Crystal & Symmetry & System & Functional & Minimum interatomic distance r$_{min}$ for Ni-Ni pairs [Å] & Smallest separation between any nickel atom and its nearest aluminum neighbour [Å] & Minimum interatomic distance r$_{min}$ for Al-Al pairs [Å] \\
\hline
Al$_3$Ni$_2$ & P-3m1, #164 & randomly distributed Al vacancies, c = 6.0/100 per lattice site, or 10% relative to Al sites only & DFT-PBEsol & 2.39 & 2.30 & 2.65 \\